Formula & Symmetry & System & Method & Remark & Result \\
\hline
gas-phase dissociative ionization e⁻ + GaMe(dmae) → GaMe + dmae⁺ (rearranged) + 2 e⁻ & - & dmae: 2-dimethylaminoethoxo & ωB97M-V//ωB97X-D3(BJ) & not checked against measurements & thermochemical reaction threshold ΔE(0 K) 7.60 eV \\
scission of chemisorbed RuF5 into adsorbed RuF4 and adsorbed F on CsCl-type RuSi(110) with Ru/Si termination & - & - & harmonic transition-state theory on RPBE//rev-vdW-DF2 & - & lg(k$_{fwd}$/s⁻¹) at 200 °C -0.1; lg(k$_{fwd}$/s⁻¹) at 300 °C 1.8; lg(k$_{fwd}$/s⁻¹) at 400 °C 3.1; log10 of the reverse reaction rate per site in s⁻¹ at unit coverages and 300 °C 1.1; log10 of the reaction probability per gas-surface collision at 300 °C 0.0 \\
Si–H bond scission in SiHF$_{2}$-H by F⁻(aq) & - & with 3 extra explicit water molecules and 1 M etchant, via an associative route & r2SCAN-D4/SMD//B3LYP-D4 & this method missed its lab check & Gibbs free energy of activation ΔG‡ at 25 °C for the greatest climb from the reactants or any previously reached minimum 70.9 kJ/mol; log10 of the Eyring rate constant per bond (s⁻¹) at 25 °C and 1 M etchant 0.4 \\
gas-phase electron-impact dissociative ionization e + BHCl → BCl⁺ + H + 2e & - & - & CCSD(T)//ωB97X-D3(BJ) & not checked against measurements & thermochemical reaction threshold ΔE(0 K) 12.57 eV \\
slab model of the antipolar orthorhombic Pbca HfO$_{2}$ (001) surface (free-standing, 6 cation layers) & - & indices for (a, b, c) = (10.0, 5.2, 5.0) Å, 2 H$_{2}$O(ads) per 52 Å² on each side & LDA on r2SCAN+rVV10 geometries & not checked against measurements; sensitive to the arrangement of H & absolute vacuum-level difference between the two surfaces 0.39 eV \\
SiI$_{2}$N(CH$_{3}$)$_{2}$* → N(CH$_{3}$)$_{2}$* + SiI$_{2}$* on the Si-terminated TiSi(210) surface (b < c < a) & - & - & optB88-vdW//rev-vdW-DF2 & the same calculation in rev-vdW-DF2 missed its lab check; the barrier may be too low, as DFT didn't follow the whole path & E$_{TS}$ − E$_{IS}$, with the adsorbed reactant as initial state 1.46 eV \\
OH_S in free-standing monolayer 1T-HfS$_{2}$ & - & - & rev-vdW-DF2 & depends on the cell's size; a lower bound, as the guest's own compounds aren't counted; not checked against measurements & formation energy of the neutral defect under Hf-rich conditions, with O from O$_{2}$ gas and H from H$_{2}$ gas -4.15 eV; formation energy of the neutral defect under S-rich conditions, with O from O$_{2}$ gas and H from H$_{2}$ gas -1.79 eV \\
intermediate formed when ZrCl$_{4}$ undergoes gas-phase ligand exchange with AlH$_{3}$ to yield ZrHCl$_{3}$ and AlH$_{2}$Cl & - & on the singlet surface, new bonds made with the old ones still present & ωB97X-D3(BJ) & - & entropy with respect to the infinitely separated reactants (298 K, 1 bar) -142.8 J/(mol K); Zr–Al bond length (additional bond between the reactants) 2.74 Å; Mayer bond order of the extra zirconium–aluminum bond connecting the two reactant fragments 0.40; Zr–H bond length (additional bond between the reactants) 2.11 Å; Mayer bond order of the extra zirconium–hydrogen bond connecting the two reactant fragments 0.34; sum of Hirshfeld atomic charges Σq over the fragment from reactant 1 -0.10 e \\
AlF$_{3}$ on Ir(111) & - & - & r2SCAN+rVV10//rev-vdW-DF2 & the same calculation in rev-vdW-DF2 missed its lab check & chemisorption or physisorption energy (negative if bound) -1.69 eV; formation energy E$_{f}$ with respect to solid aluminum and gaseous HF and H$_{2}$ -5.48 eV \\
AuSn & P6$_{3}$/mmc, no. 194 & [0001](11$\bar{2}$0) slip, cut between adjacent atomic planes with a spacing of 2.18 Å & LDA on r2SCAN geometries & not checked against measurements & γ$_{us}$ (normal relaxation only) 570 mJ/m² \\
rs-AlN with 16.7 cation% B & - & no applied stress, one SQS realization with cell contents Al$_{40}$B$_{8}$N$_{48}$ & HSE06 on r2SCAN+rVV10 geometries & the same calculation in r2SCAN+rVV10 missed its lab check & ΔE relative to wurtzite 387.6 meV per formula unit \\
glassy InGaZnO$_{4}$ & - & O atom (neighbours Zn at 2.03 Å (which has 5 O), In at 2.16 Å (5 O), Zn at 2.17 Å (5 O), In at 2.27 Å (5 O); 2.69 Å from the defect) at interstitial H (charge -1; as H on metal; nearest metals In at 1.9 Å, In at 2.0 Å, Zn at 3.3 Å, Zn at 3.3 Å and Ga at 3.3 Å) & LAK ΔSCF on r2SCAN geometries & not checked against measurements; a learned potential made the glass; usually not the lowest form at this charge; without the cell's charged background, about 0.2 eV higher per unit of positive charge & oxygen 1s core-level binding energy minus its mean value in the film without defects -0.92 eV \\
reaction Ru(C2H5)Cp(CO)2* → Ru(cyclo[CCHCHCHCH])(C2H5)(CO)2* + H* on Ru(10-11) & - & - & rev-vdW-DF2 & this method puts whole depositions too far uphill; a ligand is bound by another atom than usual; a pose with a barely broken bond is lower & energy change of the surface reaction, each species adsorbed on its own -1.41 eV \\
the Σ59 (7-13)[11-2] symmetric tilt grain boundary in rock-salt TaC & - & - & RPBE & not checked against measurements & W$_{sep}$ 2.48 J m-2 \\
OH-terminated α-cristobalite SiO$_{2}$(101) bearing 4.9 single Si–OH groups per square nanometer & - & Br atom (in Br3Hf; bonded to Hf; accepting an H bond from O; one of 3 alike) of the adsorbed product of the step O-H* + HfBr4 → O-HfBr3* + HBr, coverage = 0.61/nm2 & HSE06 ΔSCF on r2SCAN+rVV10 geometries & its lab check passed, but had no case like this; the product may have lower forms & Br 3d5/2 XPS peak position on a binding-energy scale zeroed at the adsorbate-free surface's vacuum level and calibrated with one measured line 75.04 eV \\
Al(CH$_{2}$CHCH$_{2}$)(C$_{2}$H$_{5}$)$_{2}$* → Al(C$_{2}$H$_{5}$)$_{2}$* + CH$_{2}$CHCH$_{2}$* on Al/Ni-terminated NiAl(110) & - & - & harmonic transition-state theory on r2SCAN+rVV10//rev-vdW-DF2 & the same calculation in rev-vdW-DF2 missed its lab check on barriers & lg(k$_{fwd}$/s⁻¹) at 200 °C 11.0; lg(k$_{fwd}$/s⁻¹) at 300 °C 11.4; lg(k$_{fwd}$/s⁻¹) at 400 °C 11.6; log10 of the reverse reaction rate per site in s⁻¹ at unit coverages and 300 °C 9.0; log10 of the reaction probability per gas-surface collision at 300 °C 0.0 \\
gas-phase reaction Mo(MeCp)(CO)2(NO) + Si(OH)(NH2)3 → Mo(OSi(NH2)3)(CO)2(NO) + MeCpH & - & second reactant: a molecular model of a silanol on nitride; surface modeled: silicon nitride; MeCpH: 1-methylcyclopentadiene & ωB97X-D3(BJ) & the new group bends back onto the metal, which a surface may not allow & entropy of reaction at 298 K and 1 bar -3.7 J/(mol K); zero-point energy correction to the reaction enthalpy 0.4 kJ/mol \\
cubic diamond (C) & - & $\mathrm{H_{i}}$ center, charge -1, D3d symmetry, local vibrational mode: the highest of 2 & RPBE at r2SCAN's lattice & rough, as the stretch pulls hard on its neighbours & harmonic wavenumber ν̃ 2451 cm⁻¹ \\
α-Ga$_{2}$O$_{3}$ & - & $\mathrm{Sb_{Ga}}$ center, direction-averaged, q = +2, n$_{def}$ = 1e20 cm⁻³, carrier-phonon scattering not included & r2SCAN + T-matrix and Boltzmann transport & this method missed its lab check on dopants that give free carriers; the defect's scattering is probably a little low & phonon thermal conductivity at 300 K with mean free paths limited to 20 nm by boundary scattering 5.62 W/(m·K); phonon thermal conductivity at 300 K with mean free paths limited to 100 nm by boundary scattering 8.64 W/(m·K); phonon thermal conductivity at 300 K with mean free paths limited to 1000 nm by boundary scattering 12.8 W/(m·K) \\
amorphous Ga-Zn oxide (Ga:Zn = 1:2) & - & O atom (neighbours Zn at 1.93 Å (which has 3 O), Zn at 2.04 Å (4 O), Zn at 2.07 Å (4 O), Zn at 2.11 Å (4 O); 2.14 Å from the defect) at an O vacancy (charge +1; the missing O was bonded to 4 Zn; nearest metals Zn at 1.8 Å, Zn at 2.2 Å, Zn at 2.2 Å, Zn at 2.5 Å and Zn at 3.3 Å) & r2SCAN & a learned potential made the glass; it may ionize in a larger cell; this form is never the stable one in HSE06 & integrated s spin density within the atom's PAW sphere 0.010 electrons; l = 1 projected spin population in the atom's PAW augmentation sphere 0.044 electrons \\
a 5-atom In cluster on Si(111), with one H on each top Si atom & - & lowest heaped or upright form & r2SCAN+rVV10 & - & minimum In-In interatomic distance in the cluster 2.83 Å; closest contact with a surface H atom 2.27 Å; total Bader charge of the cluster 0.33 e; net spin magnetization of the cluster by Hirshfeld partitioning 0.9 Bohr magnetons; energy to detach the cluster from the support with its shape held frozen (positive if bound) 0.89 eV \\
Al3Sc & Pm-3m & free-standing 0.61 nm thick (100) film, 3 atomic layers, both faces Al-terminated, with 6 O atoms/nm² adsorbed in an ordered layer on the top face, 300 K, current along [010] & r2SCAN & not checked against measurements & Sharvin conductance per width G$_{Sh}$/W at a Fermi-level offset of -0.2 eV 5.22 G₀/nm; Sharvin conductance per width G$_{Sh}$/W at a Fermi-level offset of -0.1 eV 5.47 G₀/nm; Sharvin conductance per width G$_{Sh}$/W at a Fermi-level offset of +0.1 eV 3.77 G₀/nm; Sharvin conductance per width G$_{Sh}$/W at a Fermi-level offset of +0.2 eV 3.60 G₀/nm \\
aqueous [Sr(C6H5O7)(H2O)5]⁻ & - & dodecahedral, singlet, ligand bound by 1 alcohol OH and 2 carboxyl O, protonated at coordinated alcohol O; ligand, in any protonation state: citrate & ωB97M-V/SMD//B3LYP-D4 with no outer waters & - & highest occupied molecular orbital (HOMO) energy -9.366 eV; LUMO energy (may be a diffuse state) 0.437 eV; solvation energy ΔE$_{solv}$ in implicit solvent -625.9 kJ/mol; dipole moment (origin at the center of mass) 40.91 D \\
As DB with one Al, one Ga and one In back bond near the Al$_{2}$O$_{3}$/As-terminated In$_{0.5}$Ga$_{0.5}$As(001) interface & - & 1.0 Å into the In0.5Ga0.5As from interface 2, the lower As-terminated (001) face of In0.5Ga0.5As against Al2O3, total charge 0, reaction: As• + H2 → As-H + H & r2SCAN+rVV10 & one path at one site in one model; the released atom ends up bonded, not free; the end is hardly a minimum; not checked against measurements & reverse activation energy 0.02 eV; energy of the final state relative to the initial state 0.76 eV \\